Q: What does DFT-r2SCAN give for orthorhombic CoYGe [Pnma]?
A: The averaged Y self-IFC is 126 N/m, the averaged Co self-IFC is 99 N/m and the averaged Ge self-IFC is 137 N/m.